tetragonal Mn2B (space group I4/mcm); r2SCAN meta-GGA; D<sub>calc</sub>: 7.30 g cm⁻³; crystal binding energy relative to isolated atoms: 4.49 eV atom⁻¹; DOS at the Fermi level: 0.303 per eV per atom [experimental value: density 7.19 g/cm³ (CuAl2 type, X-ray density, X-ray diffraction)]
Al<sub>2</sub>BiSb (space group P-4m2); r2SCAN+rVV10; E<sub>form</sub>: -0.10 eV atom⁻¹